Simulation summary

MoGe5N8 (Pmna), far pair by HSE (remark: doubtful: it includes the strain energy of another functional's geometry) → pair interaction energy (negative = attractive) -0.532 eV
B2Ba2CdO6, slab model of the (100) surface, ~8 Å thick, outermost Ba replaced by Sr by HSE → computed band gap 4.20 eV
Pt-Au-Zn compound Pt2AuZn7 (No. 156) by vdW-DF3-opt1 → computed band gap 0.00 eV
Zr-Al compound Zr2Al3 (No. 43) by GGA-PBEsol → density of states within about 0.2 eV of the Fermi energy 0.570 states/eV per atom
Sr-Ca-Zn-Sn compound SrCaZn2Sn2 (No. 156) by GGA-PBEsol → mean atomic volume 24.3 Å³ per atom
K2MgCoH6 (P-3m1), (11-20) surface, 8.6 Å film by GGA-PBEsol → workfunction 2.47 eV
Ag3AsSe4 (Pmn21) by GGA-PBEsol → min. optical phonon freq. at Γ (imag. as negative) 13.33 cm⁻¹
ilmenite-type MgGeO3 (R-3), (10-11) surface, 4.1 Å film by r²SCAN → surface energy γ 1.33 J m⁻²
barium scandium silicide (BaScSi) (No. 129) by r²SCAN → density of states within about 0.2 eV of the Fermi energy 0.952 states/eV per atom
Cd3SnSe4 (I-42m), (100) surface, 12.5 Å film by HSE → computed band gap 1.16 eV
palladium iron telluride (PdFeTe2) (No. 164) by PET-OMat-S (machine-learned potential) → min. optical phonon freq. at Γ (imag. as negative) 70.95 cm⁻¹
Pd-In-Al compound Pd2InAl (No. 123), (110) surface plane, 13.0 Å slab by r²SCAN+SOC (remark: doubtful: it includes the strain energy of another functional's geometry) → surface energy γ 1.09 J m⁻²
Ti6Al2C, (111) film, about 14 Å thick (on the ordered crystal's own axes), with In for the outermost Al by r²SCAN → largest local spin magnetic moment μ_spin 0.708 Bohr magnetons
TiMoGe4 (C2/m), neutral Mo vacancy, 36-atom cell, from the pure elements by DFT-LDA (remark: doubtful: it includes the strain energy of another functional's geometry) → formation energy E_f 2.93 eV
Br5Cs2ITi (No. 107) by GGA-PBEsol → mean atomic volume 34.7 Å³ per atom
Ru-Cu-Al compound Ru3CuAl6 (No. 38), neutral Al vacancy (V_{Al}) (site 2 of 6), 30-atom host supercell by r²SCAN → density of states within about 0.4 eV of the Fermi energy 0.335 states/eV per atom